Simulation summary

NiAgCo$_{2}$ (P4mm, No. 99) by GGA-PBE => energy of formation 0.19 eV/atom
Y$_{2}$CO (R$\bar{3}$m, No. 166) by TPSS (remark: doubtful: it includes the strain energy of another functional's geometry) => energy of formation -1.89 eV/atom
ZnSiTe$_{3}$ (R3c, No. 161) by MACE-MPA-0 (machine-learned potential) => energy of formation 0.00 eV/atom
AgAu$_{4}$Sb (P$\bar{6}$m2, No. 187) by GGA-PBEsol => energy of formation 0.03 eV/atom
GaAlO3 (R3m) by MACE-MPA-0+D3(BJ) (machine-learned potential) => energy of formation -2.50 eV/atom
AgCuPdIn (F$\bar{4}$3m, No. 216) by PET-MAD-S 1.6 (machine-learned potential) => energy of formation -0.17 eV/atom
Ag$_{2}$PdH$_{4}$ (I4/mmm, No. 139) by GGA-PBEsol => energy of formation 0.13 eV/atom
Fe$_{6}$AlAsN$_{2}$ (I$\bar{4}$2m, No. 121) by GGA-PBEsol => energy of formation -0.30 eV/atom
AgC$_{6}$ (P6/mmm, No. 191) by r2SCAN+rVV10 => energy of formation 0.28 eV/atom
NaCuB2Te4 (I422) by GGA-PBEsol => energy of formation 0.20 eV/atom
TaWTe$_{4}$ (P$\bar{6}$m2, No. 187) by SCAN (remark: doubtful: it includes the strain energy of another functional's geometry) => energy of formation -0.15 eV/atom
Sr2TiSnO6 (P4/mmm) by vdW-DF-C09 (remark: doubtful: it includes the strain energy of another functional's geometry) => energy of formation -2.96 eV/atom
Ti$_{3}$Ta$_{2}$Cu$_{5}$ (P3m1, No. 156) by r²SCAN => energy of formation 0.19 eV/atom
Y$_{2}$TlP$_{3}$ (P$\bar{6}$m2, No. 187) by GGA-PBEsol => energy of formation -0.80 eV/atom
H$_{2}$NiO$_{2}$ (P3m1, No. 156) by DFT-LDA (remark: not the ground state; doubtful: it includes the strain energy of another functional's geometry) => energy of formation -0.79 eV/atom; vs measured: H2NiO2 (α): formation enthalpy = -529.7 kJ/mol (298 K)
ZrGeSi2O8 (C2), C2 order with 50% unlike pairs by GGA-PBE (remark: doubtful: it includes the strain energy of another functional's geometry) => energy of formation -2.59 eV/atom
MnCoSe (F-43m) by DFT-LDA => energy of formation -0.05 eV/atom
CaPbAl$_{4}$Te$_{8}$ (P422, No. 89) by GGA-PBEsol (remark: doubtful: it includes the strain energy of another functional's geometry) => energy of formation -0.56 eV/atom
Ti$_{5}$SnP$_{6}$ (C2/m, No. 12) by SevenNet-0 (machine-learned potential) => energy of formation -0.96 eV/atom
WP (P63/mmc) by PET-OMat-S (machine-learned potential) => energy of formation 0.28 eV/atom
HfSiC2 (P63mc) by GGA-PBEsol (remark: doubtful: it includes the strain energy of another functional's geometry) => energy of formation -0.04 eV/atom
Ba3ZrTi2O9 (Amm2) by TPSS => energy of formation -3.26 eV/atom
Tl$_{2}$SnSe$_{3}$ (P$\bar{1}$, No. 2) by GGA-PBEsol => energy of formation -0.33 eV/atom
CuPt-ordered InGaSb$_{2}$ by PET-OMat-S (machine-learned potential) => energy of formation -0.11 eV/atom
SbGaPAs (Pmm2, No. 25) by GGA-PBE => energy of formation 0.10 eV/atom
ZnSnSSe (P3m1) by GGA-PBE (remark: doubtful: it relaxed to a cell whose proportions differ from the given one's by over 8%) => energy of formation -0.48 eV/atom
GeSiCSn (P3m1, No. 156) by r²SCAN (remark: doubtful: it includes the strain energy of another functional's geometry) => energy of formation 0.37 eV/atom
HfSi$_{4}$C$_{5}$ (P3m1, No. 156) by GGA-PBEsol => energy of formation -0.14 eV/atom
MgSO4 (Cmcm) by SevenNet-0 (machine-learned potential) => energy of formation -1.97 eV/atom; vs measured: formation enthalpy = -1284.9 kJ/mol (298 K)
Zr$_{3}$GeSi$_{2}$N$_{8}$ (Pm, No. 6) by GGA-PBEsol => energy of formation -1.00 eV/atom
InCuS (Pma2, No. 28) by PET-MAD-S 1.6 (machine-learned potential) (remark: doubtful: it includes the strain energy of another functional's geometry) => energy of formation -0.18 eV/atom
CaF2 (Pnma) by SCAN (remark: doubtful: it includes the strain energy of another functional's geometry) => energy of formation -4.20 eV/atom; vs measured: CaF2 (fluorite, Fm-3m): formation enthalpy = -1219.6 kJ/mol (298.15 K)